r2SCAN meta-GGA run on La₂NiAg₂ [C2/m] finished: energy width ΔE of the hyperbolic window = 0.00 eV, average interband contribution to Im(ε) in the 800–2500 nm range = 39
r2SCAN meta-GGA run on TiIrIn [C2/m] finished: average QTAIM charge of Ti = 1.47 e, average QTAIM charge of Ir = -1.83 e, average QTAIM charge of In = 0.37 e